{"formula": "FeNaS3", "sg": "No. 148", "case": "-2% biaxial strain in the (0001) plane", "xc": "r²SCAN", "lattice parameter a [angstrom]": 5.838, "c [angstrom]": 19.01, "crystal density [g/cm^3]": 3.107, "average nearest-neighbour interatomic distance [angstrom]": 2.321, "shortest bond length from Na to its first coordination sphere [angstrom]": 2.831, "longest center-to-vertex distance in the Na coordination polyhedron [angstrom]": 3.347}
{"formula": "InSr3O", "sg": "No. 221", "xc": "r²SCAN", "lattice parameter a [angstrom]": 5.201, "crystal density [g/cm^3]": 4.646, "average nearest-neighbour interatomic distance [angstrom]": 2.816, "shortest bond length from Sr to its first coordination sphere [angstrom]": 2.601, "longest center-to-vertex distance in the Sr coordination polyhedron [angstrom]": 2.601}
{"formula": "ZnMg4O5", "sg": "No. 166", "xc": "r²SCAN", "lattice parameter a [angstrom]": 2.979, "c [angstrom]": 36.46, "crystal density [g/cm^3]": 4.313, "average nearest-neighbour interatomic distance [angstrom]": 2.100, "shortest bond length from O to its first coordination sphere [angstrom]": 2.088, "longest center-to-vertex distance in the O coordination polyhedron [angstrom]": 2.135}
{"formula": "In3Cd2NaBa6", "sg": "No. 71", "case": "-1% biaxial strain in the (010) plane", "xc": "r²SCAN", "lattice parameter a [angstrom]": 5.982, "cell length b [angstrom]": 8.690, "c [angstrom]": 17.98, "crystal density [g/cm^3]": 5.032, "average nearest-neighbour interatomic distance [angstrom]": 3.654, "shortest bond length from Na to its first coordination sphere [angstrom]": 3.781}